strontium nickel molybdate (Sr2NiMoO6) (#87)
functional: a learned potential, on slabs that it relaxed and DFT didn't
Wulff-averaged surface energy from slabs optimized by a machine learning interatomic potential without DFT relaxation: 1.27 J/m2
area fraction of the dominant facet family in the Wulff shape (MLIP-relaxed slabs, no DFT relaxation): 21 %
Wulff shape flatness (MLIP-relaxed slabs, no DFT relaxation): 1
elongation of the Wulff construction from slabs optimized with a machine learning interatomic potential but not with DFT: 1.03
sphericity of the equilibrium crystal shape from slabs relaxed with a machine-learning potential rather than DFT: 0.97

V2Ti3Ge3(0001) slab (#193)
functional: DFT-r2SCAN
remark: on (0001), with the saddle 0.44 eV below the gas
DFT-r2SCAN reaction barrier for NH3 dissociation starting from the free molecule and clean surface: 0.00 eV